DFT results

Calculations on a free-standing (011) slab of monoclinic (P21/c) HfO<sub>2</sub> with 8 cation layers (with 1 × (O replaced by NH) on each face per 37 Å² cell) with r2SCAN+rVV10 (remark: not checked against measurements) yield a cation interlayer relaxation Δd_1,2 vs. bulk (counted from the surface inward, top and bottom averaged) of -15.3 %, a cation interlayer relaxation Δd_2,3 vs. bulk (counted from the surface inward, top and bottom averaged) of 4.8 %, a cation interlayer relaxation Δd_3,4 vs. bulk (counted from the surface inward, top and bottom averaged) of -2.6 % and a cation interlayer relaxation Δd_4,5 vs. bulk (counted from the surface inward, top and bottom averaged) of 1.2 %.